{"compound": "rock salt GaN", "space_group": "Fm-3m", "method": "GFN1-xTB (tight binding)", "energy relative to the wurtzite structure [meV/atom]": 380.8}
{"compound": "AlN", "space_group": "F-43m", "method": "SCAN", "energy relative to the wurtzite structure [meV/atom]": 24.17}